silicon [Fd-3m, #227], ordered Ti-for-Si substitution (1 per 16 Si sites), neutral Si15Ti supercell, space group F-43m, uniaxial tension along [111], all other stress components relaxed by r²SCAN -> true tensile stress (at 1% tensile strain) 1.39 GPa, true tensile stress (at 2.5% tensile strain) 3.45 GPa, true tensile stress (at 5% tensile strain) 6.81 GPa, true tensile stress (at 7.5% tensile strain) 9.94 GPa, true tensile stress (at 10% tensile strain) 12.8 GPa, true tensile stress (at 12.5% tensile strain) 15.2 GPa
AlN [P63mc], ordered alloy with Ga on 1 of 2 Al sites, wurtzite structure, neutral AlGaN2 cell of symmetry P3m1, Ga fills whole (0001) planes, in tension along [0001], other stresses relaxed by r²SCAN -> true tensile stress (at 15% tensile strain) 38.0 GPa, true tensile stress (at 16.2% tensile strain) 37.4 GPa, true tensile stress (at 17.5% tensile strain) 34.9 GPa